Calculated properties

Calculations on (100) cleavage through a layer of substitutional Zr on Mo sites in Mo (Im-3m) (2.52 Zr per nm² or 1 per 4 primitive cells of the plane, neutral cell, cut between atomic planes 1.58 Å apart) with r2SCAN (remark: r2SCAN probably overstates the clean faces' magnetism) yield a largest local moment μ_max for a cleavage gap opened by 2.2 Å without relaxation of 0.87 Bohr magnetons and a largest site magnetic moment with the two halves moved rigidly far apart of 1.08 Bohr magnetons.
With PBEsol on rescaled r2SCAN geometries, we obtain for a freestanding 0.59 nm (101) film of MoSi2 (I4/mmm) (6 atomic layers, both faces Si-terminated and cut 0.99 Å above the next Mo layer, with 7.4 N atoms/nm² adsorbed in an ordered layer on the top face) (remark: partly reconstructed from the ideal cut; functionals differ widely on its moments) a maximum atomic magnetic moment of 0.00 Bohr magnetons.
Calculations on mode I cleavage on (10-14) in Al2O3 (R-3c) (corundum-type structure, a cut that shares one atomic plane's atoms between the two sides, with O outermost on both sides) with r2SCAN (remark: this cut was chosen for its relaxed work, and a flat one may break fewer bonds) yield a largest site magnetic moment with the two halves moved rigidly far apart of 0.29 Bohr magnetons.
Calculations on a free-standing 0.93 nm diameter [110] nanowire of TiAl (P4/mmm) (indices of the four-atom cell, 12 atoms per repeat, as Al6Ti6) with r2SCAN (remark: a lower magnetic state may have been missed; magnetic here, unlike the bulk, perhaps spuriously) yield a maximum atomic magnetic moment of 1.27 Bohr magnetons, an algebraically smallest magnetic moment on any atom (largest moment defined as positive) of -1.27 Bohr magnetons and a Σμ_i over all atoms in the 12-atom cell of 0.00 Bohr magnetons.